Computed values

molybdenite (MoS2) (No. 194), Cl-vacancy pair (Cl_S–V_S) | hybrid DFT (HSE06) (remark: shallow levels aren't counted) | lowest stable net charge: -1 e
(0001) hexagonal TmCuSi surface (No. 194), half a layer of Tm termination above CuSi | DFT (r2SCAN) | γ_surf: 1.8 J/m2
tetragonal AgIn2AsS2 (No. 119), electron self-trapping | r²SCAN+rVV10 (remark: no self-trapped carrier was found) | self-trapping energy: 0.00 eV
rutile GeO2 (No. 136), interstitial Br diffusion, singly negative | hybrid DFT (HSE06) | migration barrier in all three dimensions: 1.04 eV